Within rev-vdW-DF2, a layer of atomic O on the stepped Rh(211) surface (9.9 O atoms/nm²) (remark: this method missed its lab check on pure metals) is found to have an E_ads per O atom vs. gas-phase H2O − H2, negative when exothermic of 0.58 eV.